First-principles data

| crystal | functional | remark | result |
|---|---|---|---|
| In0.5Al0.5As0.0625P0.9375–GaAs1−xPx (x = 0.125) heterointerface, coherently strained to (001)-oriented GaAs | HSE06 + SOC | - | CBM of the second layer relative to the first layer -0.098 eV; VBM of the first layer relative to the second layer -0.676 eV; theoretical bandgap of the first layer 2.175 eV; theoretical bandgap of the second layer 1.401 eV |
| AlAs1−xSbx (x = 0.6875)–AlxGa1−xSb (x = 0.9375) heterointerface, coherently strained to (001)-oriented GaSb | HSE06 + SOC | - | CBM of the second layer relative to the first layer 0.199 eV; VBM of the first layer relative to the second layer -0.143 eV; theoretical bandgap of the first layer 1.368 eV; theoretical bandgap of the second layer 1.423 eV |
| Sr0.5Ca0.5Hf0.5Sn0.5O3–LaGaxSc1−xO3 (x = 0.25) heterointerface, coherently strained to (001)-oriented LaGa0.25Sc0.75O3 | a dielectric-dependent hybrid + SOC | this method failed a lab check: barrier for electrons | CBM of the second layer relative to the first layer 0.281 eV |
| In0.1875Ga0.8125As/In0.5Al0.5P on GaAs(001) | HSE06 + SOC | - | CBM of the second layer relative to the first layer 0.324 eV; VBM of the first layer relative to the second layer 0.841 eV; theoretical bandgap of the first layer 1.035 eV; theoretical bandgap of the second layer 2.199 eV |
| InP–InxAl1−xAs (x = 0.875) heterointerface, coherently strained to (001)-oriented InP | HSE06 + SOC | - | CBM of the second layer relative to the first layer -0.296 eV; VBM of the first layer relative to the second layer -0.488 eV; theoretical bandgap of the first layer 1.384 eV; theoretical bandgap of the second layer 0.600 eV |
| Ca0.5Pb0.5Zr0.5Sn0.5O3–SrZrxHf1−xO3 (x = 0.75) heterointerface, coherently strained to (001)-oriented Ca0.5Pb0.5Zr0.5Sn0.5O3 | a dielectric-dependent hybrid + SOC | this method failed a lab check: barrier for electrons | CBM of the second layer relative to the first layer 0.246 eV |
| Si–Si1−xGex (x = 0.1875) heterointerface, coherently strained to (001)-oriented Si | HSE06 + SOC | - | CBM of the second layer relative to the first layer 0.055 eV; VBM of the first layer relative to the second layer -0.197 eV; theoretical bandgap of the first layer 1.123 eV; theoretical bandgap of the second layer 0.980 eV |
| InxAl1−xP (x = 0.3125)–Al0.0625Ga0.9375As0.75P0.25 heterointerface, coherently strained to (001)-oriented GaAs0.75P0.25 | HSE06 + SOC | - | CBM of the second layer relative to the first layer 0.219 eV; VBM of the first layer relative to the second layer -0.705 eV; theoretical bandgap of the first layer 2.182 eV; theoretical bandgap of the second layer 1.697 eV |
| Al0.4375Ga0.5625N/In0.1875Al0.8125N on GaN(0001) | HSE06 + SOC | - | CBM of the second layer relative to the first layer -0.211 eV; theoretical bandgap of the first layer 4.003 eV |
| YLuO3/PbZr0.75Sn0.25O3 on YLuO3(001) | a dielectric-dependent hybrid + SOC | this method failed a lab check: barrier for electrons | CBM of the second layer relative to the first layer -2.601 eV |
| Si1−xGex (x = 0.6875)–Si1−xSnx (x = 0.0625) heterointerface, coherently strained to (001)-oriented Si0.25Ge0.75 | HSE06 + SOC | - | CBM of the second layer relative to the first layer -0.488 eV; VBM of the first layer relative to the second layer 0.290 eV; theoretical bandgap of the first layer 0.902 eV; theoretical bandgap of the second layer 0.704 eV |
| AlP1−xSbx (x = 0.5)–ZnxCd1−xSe (x = 0.625) heterointerface, coherently strained to (110)-oriented AlP0.5Sb0.5 | HSE06 + SOC | this method failed a lab check: barrier for electrons | CBM of the second layer relative to the first layer -0.533 eV |